We ran HSE06 on cubic KTaO₃ (remark: doubtful) and found that its hole mass (harmonic mean over directions) is 1.428 m_e.

We ran r2SCAN on Ga3Al2P4Sb in Imm2 (+3% biaxial strain in the (001) plane) and found that its volume is 22.6 Å³ per atom.

When the copper manganese gallium sulfide CuMnGaS₃ in P1 (uudd state) is calculated with r2SCAN, the largest spin moment on one atom is 4.242 μB and the energy relative to the parallel start is -3.532 meV per Mn atom.

When AlB₄N₅ in Imm2 is calculated with HSE06, the computed smallest direct gap is 4.738 eV and the median energy of the optical transitions is 12.91 eV.

We ran vdW-DF2 on Zr8Ir5RhCo2 in Cm and found that its computed band gap is 0.00 eV.

We ran PBEsol on the manganese cadmium oxide Mn₃CdO₄ in Pmmm (in the unit cell of Mg₃CdO₄) and found that its density of states within about 0.2 eV of the Fermi level is 0.474 states/eV per atom, its spin polarisation near the Fermi level is 33.38 % and its largest spin moment on one atom is 4.258 μB.

We ran r2SCAN on ZrSiC₂ in P3m1 and found that its lattice constant a is 3.356 Å, its lattice constant c is 27.45 Å, its density is 4.446 g/cm³ and its mean distance to the nearest neighbour is 1.966 Å.

We ran PBEsol on Cu₂ZnGeSTe₃ in Cm and found that its computed band gap is 0.00 eV.

When Cd₄SSe₂Te in P4̄m2 (+0.5% axial strain in the [001] direction) is calculated with r2SCAN, the hole mass (harmonic mean over directions) is 0.253 m_e, the energy relative to the unstrained cell is 0.020 meV/atom and the uniaxial stress, positive in tension is 0.117 GPa.

We ran HISS on the Mn-Al-In compound Mn₂AlIn in P4/mmm (remark: doubtful) and found that its volume is 18.6 Å³ per atom.

When rock-salt TaC in Fm3̄m (-0.8% axial strain in the [110] direction) is calculated with LDA, the density of states within about 0.2 eV of the Fermi level is 0.312 states/eV per atom and the mean Fermi velocity is 9.562 10⁵ m/s.

When Fe2CoMn3 in P2/m is calculated with PBEsol (remark: not the ground state; doubtful), the volume is 10.1 Å³ per atom.

We ran PBEsol on HfTiNi2Cu2In2 in P-4m2 (P-4m2 order with 67% unlike pairs) and found that its density of states within about 0.4 eV of the Fermi level is 0.808 states/eV per atom and its energy relative to the P-4m2 order with 100% unlike pairs is 172.1 meV/atom.

When Ge₆SnSi₃C₆ in Pm (+2% (001) biaxial strain) is calculated with TASK, the computed smallest direct gap is 0.536 eV.

We ran r2SCAN on Ba₂AcLaO₄I₂ in Cm and found that its hole mass (harmonic mean over directions) is 2.678 m_e and its energy relative to the Amm2 order with 53% unlike pairs is -4.456 meV/atom.

When the Hf-Nb-Al compound Hf₂NbAl in Cmcm is calculated with MN12-SX, the computed band gap is 0.00 eV.

We ran WC on the potassium silver fluoride K₂AgF₃ in P3̄m1 and found that its bulk modulus is 44 GPa.

When NdZnIn3 in I4mm is calculated with HSE06, the net moment is 0.64 μB per atom.

When CsScMnI6 in P312 (+1.5% biaxial strain in the (0001) plane) is calculated with PBEsol, the lattice constant a is 7.427 Å, the lattice constant c is 8.572 Å, the density is 4.032 g/cm³, the mean distance to the nearest neighbour is 2.968 Å, the shortest distance from Mn to its first shell of neighbours is 2.861 Å and the longest distance from Mn to its first shell of neighbours is 2.861 Å.

We ran r2SCAN on the magnesium molybdenum nitride Mg₃MoN₃ in Cmcm (+1.6% (001) biaxial strain) and found that its density of states within about 0.4 eV of the Fermi level is 0.101 states/eV per atom, its energy relative to the unstrained cell is 4.951 meV/atom and its mean in-plane stress, positive in tension is 4.354 GPa.

When Mg₄HgS₂Te₃ in Cm (in the unit cell of Cd₄HgS₂Te₃) is calculated with WC, the hole mass (harmonic mean over directions) is 0.625 m_e.

We ran MACE-MPA-0 (machine-learned potential) on the sodium lanthanum indium chloride NaLaIn₂Cl₆ in R3 and found that its lowest optical phonon at the zone centre (negative if imaginary) is 24.26 cm⁻¹.

We ran mBEEF on B₅PAs₂Sb₂ in Imm2 and found that its mean electron mass is 0.38 electron masses.

When GeGaSbSe in P3m1 is calculated with PET-OMat-S+D3(BJ) (machine-learned potential), the shear modulus (Hill average) is 21.98 GPa, the Young's modulus (Hill average) is 54.32 GPa, the elastic constant C11 is 84.16 GPa, the elastic constant C12 is 22.28 GPa, the elastic constant C13 is 19.35 GPa and the elastic constant C33 is 39.17 GPa.

When the La-Y-Zn-Ga compound LaY₃Zn₃Ga in R3̄m (50% unlike-species pairs, R3̄m ordering) is calculated with PBEsol, the longitudinal speed of sound in a polycrystal is 4.157 km/s, the transverse speed of sound in a polycrystal is 2.282 km/s and the elastic Debye temperature is 267.1 K.

We ran PBEsol on the cobalt palladium arsenide CoPdAs in Pnma and found that its reflectance at 589 nm is 52.37 %, its refractive index at 589 nm is 3.416, its extinction coefficient at 589 nm is 3.031, its refractive index at 193 nm is 1.876 and its extinction coefficient at 193 nm is 2.121.

When Ga₄Te₂SeS in R3m is calculated with rev-vdW-DF2 (remark: doubtful: the gap is so narrow that the bands may be inverted), the mean electron mass is 0.08 electron masses.

When Ga₆Al₂P₅Sb₃ in R3m is calculated with PBEsol, the computed band gap is 0.00 eV.

We ran PBEsol on the strontium nickel phosphide SrNi₂P₂ in I4/mmm (-1.2% (110) biaxial strain) and found that its density of states within about 0.2 eV of the Fermi level is 0.626 states/eV per atom, its energy relative to the unstrained cell is 1.543 meV/atom and its mean in-plane stress, positive in tension is -1.330 GPa.

We ran HSE06+BSE on Ba2CdSe2F2 in P-4m2 (+2.4% shear strain between [100] and [001]) and found that its median energy of the optical transitions is 6.056 eV.

When the Ta-Ag compound TaAg in P4/nmm is calculated with r2SCAN+rVV10, the density of states within about 0.2 eV of the Fermi level is 0.775 states/eV per atom and the mean Fermi velocity is 4.354 10⁵ m/s.

We ran SCAN on Pt4S in P-421c (at 2.5 GPa) and found that its density of states within about 0.2 eV of the Fermi level is 0.462 states/eV per atom.